formula & symmetry & functional & result \\
\hline
CuAg2Zn8 & No. 12 & r2SCAN & average atomic basin volume of copper from Bader analysis 13.5 Å³; average atomic basin volume of silver from Bader analysis 17.5 Å³; average atomic basin volume of zinc from Bader analysis 13.5 Å³ \\
Ac2CdTcO6 & No. 12 & r2SCAN & magnetic moment 0.00 μ_B/atom \\
Sr3Ga2S6 & No. 15 & r2SCAN & average volume per atom 24.8 Å3/atom \\
K4P21I & No. 63 & r2SCAN+rVV10 & conduction-band effective mass 0.98 m_e \\
V6CS2 & No. 12 & r2SCAN & bulk modulus B0 213 GPa \\
HoAgPb & P63mc & r2SCAN & average volume per atom 24.4 Å3/atom \\
SrPd4Ag & F-43m & r2SCAN & G 33.6 GPa; E 91.3 GPa; Poisson's ratio (μ) 0.36; calculated density 9.32 g/cc; bulk modulus −V(∂P/∂V) 108 GPa; universal anisotropy 0.09 \\
C10H9BrN4S & P-1 & r2SCAN+rVV10 & energy separation between the two highest valence bands 0.06 eV \\
TiTaRh & C2/m & r2SCAN & average volume per atom 16.0 Å3/atom \\
TaNi4Al3 & No. 166 & r2SCAN & interband part of Im ε(ω) at a photon energy of 3 eV 14; interband part of Im ε(ω) at a photon energy of 5 eV 11 \\
Ti3Rh3Ge2Si & No. 189 & r2SCAN & Bader partial charge averaged over Ti sites 1.46 e; Bader partial charge averaged over Rh sites -1.00 e; Bader partial charge averaged over Ge sites -0.81 e; Bader partial charge averaged over Si sites 0.26 e \\
Rb4In2S5 & No. 2 & r2SCAN+rVV10 & Bader partial charge averaged over Rb sites 0.82 e; Bader partial charge averaged over In sites 1.28 e; Bader partial charge averaged over S sites -1.16 e \\
NiCu2Zn6 & P-3m1 & r2SCAN & average volume per atom 12.7 Å3/atom \\
K3Y3USe8 & No. 166 & r2SCAN+rVV10 & average volume per atom 30.5 Å3/atom \\
Y2ZrS5 & No. 63 & r2SCAN+rVV10 shifted to the HSE06 gap & index of refraction for a-polarized light (589 nm) 2.54; refractive index n along [010] at λ = 589 nm 2.61; refractive index nc at 589 nm 2.70 \\
Cs2AuHI6 & No. 139 & r2SCAN+rVV10 shifted to the HSE06 gap & refractive index extrapolated to infinite wavelength 2.39; high-frequency dielectric constant 5.70; n at 589 nm 2.99; optical anisotropy Δn in the long-wavelength limit 0.353; Δn at 589 nm 0.981; absorption threshold for vertical transitions at α = 1 μm⁻¹ 1.65 eV \\